triclinic Bi4IrO9 (P1) / DFT-r2SCAN / highest magnetic moment on any atom 0.90 μB / magnetization 0.00 T / energetic preference for ferromagnetism over the lowest-lying alternative ordering -89 meV per magnetic atom
ZrWTe4 (P-1) / r²SCAN+rVV10 / E_form -0.6 eV per atom